Q: What does LDA give for RuNiGe2 (P21/m) (+1.2% biaxial strain in the (001) plane)?
A: The density of states within about 0.2 eV of the Fermi level is 0.417 states/eV per atom, the energy relative to the unstrained cell is 3.171 meV/atom and the mean in-plane stress, positive in tension is 2.986 GPa.